Computed values

1. La2Pt3AuSi4 [C2, no. 5], Ge on the Si site (Ge(Si)) (site 1 of 2), 1 in 12: r2SCAN+D3(BJ) (remark: doubtful: it includes the strain energy of another functional's geometry) substitutional energy 0.38 eV
2. CdAs2 [I4122], In substituting for Cd, 1 in 8: DFT-PBEsol substitutional energy 0.18 eV
3. CaMgF4 [I41md, no. 109], Au on the Ca site (Au(Ca)), 1 in 4: SCAN (remark: doubtful: it includes the strain energy of another functional's geometry) substitutional energy 9.98 eV
4. InGa2Al3As6 [Pm, no. 6], Zn on the Ga site (Zn(Ga)) (site 1 of 2), 1 in 4: DFT-PBEsol (remark: doubtful) substitutional energy 0.76 eV
5. GeSi3O8 [Cmmm, no. 65], B on the Si site (B(Si)) (site 2 of 2), 1 in 6: PET-OMat-S (machine-learned potential) substitutional energy 5.44 eV
6. IrSn2 [Fm-3m, no. 225], Cd on the Sn site (Cd(Sn)), 1 in 16: DFT-PBEsol (remark: doubtful) substitutional energy 0.57 eV
7. PbSi5 [P3m1], Ga substituting for Pb, 1 in 4: DFT-PBE substitutional energy -1.40 eV
8. In2Ga2As3Sb [Pm], Cd substituting for In (next to 3 As and 1 Sb), 1 in 8: PBE+D4 (remark: doubtful) substitutional energy 0.41 eV
9. GaAl4P5 [I-4, no. 82], Se on the P site (Se(P)) (next to 4 Al), 1 in 15: PET-OMat-S (machine-learned potential) substitutional energy -0.03 eV
10. gallium phosphide (GaP), Sb on the P site (Sb(P)), 1 in 16: DFT-PBE (remark: doubtful: it includes the strain energy of another functional's geometry) substitutional energy 0.87 eV
11. InAl2N3 [Cm], C substituting for N (site 2 of 6), 1 in 18: DFT-r2SCAN substitutional energy 4.24 eV
12. NbW2MoSe8 [P3m1, no. 156], Sb on the W site (Sb(W)) (site 2 of 2), 1 in 8: r2SCAN+D3(BJ) substitutional energy 4.44 eV